Calculated properties

## C₁₈H₁₈O₂S₂ (P2₁/c, #14)
r²SCAN+rVV10 shifted to the HSE06 gap results
refractive index at long wavelengths: 1.82
electronic permittivity: 3.30
refractive index at 589 nm: 1.87
birefringence at long wavelengths: 0.118
birefringence at 589 nm: 0.120
Abbe number: 19

## ordered Hf₀.₅Zr₀.₅Rh₃ (P4/mmm, #123)
r²SCAN results
reflectance (450 nm): 57 %
reflectance (550 nm): 45 %
reflectance (633 nm): 67 %
reflectance (650 nm): 68 %

## BaCuTaSe₄ (P2₁/m, #11)
r²SCAN+rVV10 results
distance to the next valence band: 0.35 eV

## VMnIr₆ (P4/mmm, #123)
r²SCAN results
interband ε2 (3 eV): 29
interband ε2 (5 eV): 8.7

## Ba₃B₂S₆ (C2/c, #15)
HSE06 results
computed band gap: 3.1 eV

## RbMgPdF6 (Imma)
HSE06 results
sizes of the largest moments within atomic spheres (Pd): 0.60 μB

## Ba₄CoTi₂O₁₀ (Cmce, #64)
r²SCAN+U results
electrons per atom (filled shells, O 2p): 5.1
band centre from the valence band top (filled shells, O 2p): -1.88 eV

## ordered TlSn₀.₅Ge₀.₅I₃ (P4mm, #99)
r²SCAN+rVV10 results
nearest neighbours (Ge–I): 2.68 Å
nearest neighbours (Sn–I): 2.94 Å
nearest neighbours (Tl–I): 3.55 Å